Computed values

Y₂Sc₂InN₅ in I4/mmm was studied in rSCAN, where its calculated E_g (direct) equals 0.663 eV.